Calculated properties

Bi solute at the Σ19 (116)/[1-10] symmetrical tilt grain boundary of bcc Mo, substituting for Mo 3.1 Å from the boundary plane, one solute atom per 0.61 nm² by r2SCAN meta-GGA (remark: this method missed its lab check) → segregation energy from a substitutional site in bulk Mo (negative if bound) -1.53 eV